Calculated properties

- cassiterite (O₂Sn), Hg_Sn, net spin 2 μB at charge 0 and 1 μB at charge -1: DD-r2SCAN (remark: such barriers missed their lab check, and real ones can be far lower) E_b (Marcus), electron capture, q = 0 0.38 eV, classical hole-capture energy barrier from the crossing of the configuration-coordinate curves, initial charge -1 0.63 eV, Marcus barrier height for hole trapping at the defect with charge -1 0.49 eV
- monoclinic HfO2 (P21/c), Ba on Hf's site next to Ta on Hf's site, net spin 1 μB at charge -2 and 2 μB at charge -3: HSE06 (remark: the spin is unsure; the pair isn't bound at some charges; from an extrapolated curve; such barriers missed their lab check, and real ones can be far lower) E_b (Marcus), electron capture, q = -2 0.16 eV
- wurtzite AlN (P63mc), Hf on Al's site next to a vacancy of N, net spin 2 μB at charge 0 and 1 μB at charge -1: r²SCAN (remark: such barriers missed their lab check, and real ones can be far lower) E_b (Marcus), electron capture, q = 0 0.09 eV
- bixbyite In₂O₃ (Ia-3), Nᵢ, net spin 0 μB at charge +3 and 1 μB at charge +2: DD-r2SCAN (remark: other motions may carry the capture; such barriers missed their lab check, and real ones can be far lower) E_b (Marcus), electron capture, q = +3 0.09 eV
- monoclinic ZrO2 (P21/c), Tc on Zr's site, net spin 1 μB at charge +2 and 2 μB at charge +1: HSE06 (remark: such barriers missed their lab check, and real ones can be far lower) E_b (Marcus), electron capture, q = +2 2.44 eV
- rock salt MgO, substitutional vanadium impurity at the Mg site, net spin 1 μB at charge +2 and 2 μB at charge +1: HISS (remark: the carrier changes its orbital on the way; such barriers missed their lab check, and real ones can be far lower) Marcus barrier height for hole trapping at the defect with charge +1 0.07 eV
- β-Ga₂O₃, (V_O + Zr_Ga) complex, on the Ga site with 6 O neighbours at a mean 2.00 Å and the O site with 3 Ga neighbours at a mean 1.87 Å, net spin 0 μB at charge +1 and 1 μB at charge 0: HSE06 (remark: the pair isn't bound at some charges; the host also self-traps holes; from an extrapolated curve; such barriers missed their lab check, and real ones can be far lower) Marcus barrier height for hole trapping at the defect with charge 0 1.52 eV
- diamond cubic Si, (Siᵢ + Sb_Si) complex, net spin 0 μB at charge +3 and 1 μB at charge +2, in a metastable form at charge +2: r²SCAN (remark: the pair isn't bound at some charges; the carrier changes its orbital on the way; such barriers missed their lab check, and real ones can be far lower) E_b (Marcus), electron capture, q = +3 0.22 eV, classical hole-capture energy barrier from the crossing of the configuration-coordinate curves, initial charge +2 0.06 eV, Marcus barrier height for hole trapping at the defect with charge +2 0.05 eV
- 3C-CSi (F-43m), Siᵢ, net spin 1 μB at charge +3 and 2 μB at charge +2: DD-r2SCAN (remark: the spin is unsure; depends on the cell's size; such barriers missed their lab check, and real ones can be far lower) E_b (Marcus), electron capture, q = +3 0.47 eV
- HfZrO4 (Pc), Ta on Hf's site next to interstitial H, net spin 0 μB at charge +2 and 1 μB at charge +1: HISS (remark: one charge is never the lowest (negative U); the pair isn't bound at some charges; such barriers missed their lab check, and real ones can be far lower) E_b (Marcus), electron capture, q = +2 0.06 eV
- rutile O₂Ti, Fe_Ti, net spin 4 μB at charge +2 and 3 μB at charge +1: HSE06 (remark: one charge is never the lowest (negative U); the spin is unsure; depends on the cell's size; from an extrapolated curve; such barriers missed their lab check, and real ones can be far lower) E_b (Marcus), electron capture, q = +2 1.37 eV
- β-N₄Si₃, (C_Si + B_Si) complex, net spin 1 μB at charge 0 and 0 μB at charge -1, in a metastable form at charge -1: DD-r2SCAN (remark: the pair isn't bound at some charges; such barriers missed their lab check, and real ones can be far lower) Marcus barrier height for hole trapping at the defect with charge -1 0.44 eV
- rhombohedral AlLaO₃, V_O, net spin 0 μB at charge +2 and 1 μB at charge +1: r²SCAN (remark: such barriers missed their lab check, and real ones can be far lower) E_b (Marcus), electron capture, q = +2 0.05 eV, classical hole-capture energy barrier from the crossing of the configuration-coordinate curves, initial charge +1 0.64 eV, Marcus barrier height for hole trapping at the defect with charge +1 0.55 eV
- hexagonal GaN, (V_Ga + Mg_Ga) complex, net spin 2 μB at charge +2 and 1 μB at charge +1: HISS (remark: the same atoms are lower as another defect; such barriers missed their lab check, and real ones can be far lower) E_b (Marcus), electron capture, q = +2 1.75 eV, classical hole-capture energy barrier from the crossing of the configuration-coordinate curves, initial charge +1 0.02 eV, Marcus barrier height for hole trapping at the defect with charge +1 0.01 eV
- α-quartz GeO₂, N_O, net spin 1 μB at charge +2 and 2 μB at charge +1, in a metastable form at charge +1: DD-r2SCAN (remark: it has rearranged away from the named sites; the same atoms are lower as another defect; such barriers missed their lab check, and real ones can be far lower) E_b (Marcus), electron capture, q = +2 0.42 eV, classical hole-capture energy barrier from the crossing of the configuration-coordinate curves, initial charge +1 0.95 eV, Marcus barrier height for hole trapping at the defect with charge +1 0.27 eV
- alpha-Al2O3 (R-3c), Zn on Al's site next to interstitial H, net spin 0 μB at charge 0 and 1 μB at charge -1, in a metastable form at charge -1: r²SCAN (remark: one charge is never the lowest (negative U); other motions may carry the capture; one vibration describes it poorly; from an extrapolated curve; such barriers missed their lab check, and real ones can be far lower) Marcus barrier height for hole trapping at the defect with charge -1 0.20 eV
- zinc blende SZn (F-43m), Au_Zn, net spin 2 μB at charge +1 and 1 μB at charge 0: HSE06 (remark: such barriers missed their lab check, and real ones can be far lower) Marcus barrier height for hole trapping at the defect with charge 0 0.00 eV
- diamond-cubic Ge (Fd-3m), (C_Ge + Bi_Ge) complex, net spin 1 μB at charge 0 and 0 μB at charge -1: HSE06 (remark: such barriers missed their lab check, and real ones can be far lower) E_b (Marcus), electron capture, q = 0 0.00 eV, Marcus barrier height for hole trapping at the defect with charge -1 0.57 eV
- zinc blende AsGa (F-43m), (V_Ga + S_As) complex, net spin 2 μB at charge 0 and 1 μB at charge -1: HISS (remark: the spin is unsure; the carrier changes its orbital on the way; such barriers missed their lab check, and real ones can be far lower) E_b (Marcus), electron capture, q = 0 0.92 eV, Marcus barrier height for hole trapping at the defect with charge -1 0.01 eV
- C (Fd-3m), S_C, net spin 0 μB at charge +2 and 1 μB at charge +1: HSE06 (remark: such barriers missed their lab check, and real ones can be far lower) Marcus barrier height for hole trapping at the defect with charge +1 2.09 eV
- zinc-blende CdTe (F-43m), Ge on Cd's site, net spin 1 μB at charge +1 and 0 μB at charge 0: DD-r2SCAN (remark: such barriers missed their lab check, and real ones can be far lower) E_b (Marcus), electron capture, q = +1 0.36 eV, classical hole-capture energy barrier from the crossing of the configuration-coordinate curves, initial charge 0 0.39 eV, Marcus barrier height for hole trapping at the defect with charge 0 0.26 eV
- InGaZnO4 (P2/m), Li on Zn's site next to Sn on Ga's site, with its cations ordered, net spin 1 μB at charge +1 and 0 μB at charge 0: DD-r2SCAN (remark: from an extrapolated curve; such barriers missed their lab check, and real ones can be far lower) E_b (Marcus), electron capture, q = +1 0.83 eV, classical hole-capture energy barrier from the crossing of the configuration-coordinate curves, initial charge 0 0.01 eV, Marcus barrier height for hole trapping at the defect with charge 0 0.03 eV
- zinc blende SeZn, Se_Zn, net spin 0 μB at charge 0 and 1 μB at charge -1: HSE06 (remark: one vibration describes it poorly; from an extrapolated curve; such barriers missed their lab check, and real ones can be far lower) E_b (Marcus), electron capture, q = 0 0.06 eV, Marcus barrier height for hole trapping at the defect with charge -1 0.18 eV